Computed values

the reaction N2O* → NO* + N* on Rh(111) precovered with 2.5 Me-amd per nm², 1.57 nm² cell, Me-amd: N,N'-dimethylacetamidinate / harmonic transition-state theory on rev-vdW-DF2 (remark: this method missed its lab check on clean surfaces' barriers) / log₁₀ of the forward rate constant kf (s⁻¹) at 200 °C 10.3 / log₁₀ of the forward rate constant kf (s⁻¹) at 300 °C 10.7 / log₁₀ of the forward rate constant kf (s⁻¹) at 400 °C 11.0 / log10 of the reverse rate constant in s⁻¹ at 300 °C, per site at unit coverages -5.1 / common logarithm of the reaction probability per surface collision from the gas phase at 300 °C, layer blocking not included 0.0
the reaction Mo(CH2CHCHCH2)3* → Mo(CH2CHCHCH2)2(CH2CHCCH2)* + H* on Mo(110) precovered with 11.4 O per nm², 1.75 nm² cell / harmonic transition-state theory on RPBE//rev-vdW-DF2 (remark: the layer has a lower arrangement that the search missed; the barrier may be far too high, as the path may not begin at the reactant's lowest pose; the layer rearranges into a higher form than its reference, and a lower one may exist; may be too fast, as any rise to the separated fragments isn't counted) / log₁₀ of the forward rate constant kf (s⁻¹) at 200 °C -1.7 / log₁₀ of the forward rate constant kf (s⁻¹) at 300 °C 1.0 / log₁₀ of the forward rate constant kf (s⁻¹) at 400 °C 2.9
elementary step cyclo[CH2CH2CH2CHCH]* → cyclo[CH2CH2CHCHCH]* + H* on the Ir(100) surface / harmonic transition-state theory on r2SCAN+rVV10//rev-vdW-DF2 (remark: the same calculation in rev-vdW-DF2 missed its lab check on barriers) / log₁₀ of the forward rate constant kf (s⁻¹) at 200 °C 10.1 / log₁₀ of the forward rate constant kf (s⁻¹) at 300 °C 10.6 / log₁₀ of the forward rate constant kf (s⁻¹) at 400 °C 11.0 / log10 of the reverse rate constant in s⁻¹ at 300 °C, per site at unit coverages 4.8 / base-10 logarithm of the reactive sticking coefficient at 300 °C 0.0
reaction chd* → cyclo[CH2CHCHCHCHCH]* + H* on Ru(0001) precovered with 5.9 CH3 per nm², 1.02 nm² cell, chd: 1,3-cyclohexadiene / harmonic transition-state theory on RPBE//rev-vdW-DF2 (remark: may be too fast, as any rise to the separated fragments isn't counted; the reactant is unbound in this method, so this means little) / log₁₀ of the forward rate constant kf (s⁻¹) at 200 °C 10.3 / log₁₀ of the forward rate constant kf (s⁻¹) at 300 °C 10.9 / log₁₀ of the forward rate constant kf (s⁻¹) at 400 °C 11.2